Calculated properties

HSE06 run on double perovskite Ba2InNbO6, antisite Nb on the In sublattice (NbIn) finished: ε(+2/+1) − E_v = 3.91 eV, E_c − ε(+2/+1) = 1.21 eV, ε(+1/0) − E_v = 4.11 eV, E_c − ε(+1/0) = 1.01 eV, ε(0/−1) − E_v = 4.17 eV, E_c − ε(0/−1) = 0.95 eV
r2SCAN run on vanadium tungsten oxide (VWO4) [Cmmm, orthorhombic], (010) slab, O-terminated, with VWO2 beneath finished: mean tensile surface stress (τ_11 + τ_22)/2 = -0.4 N/m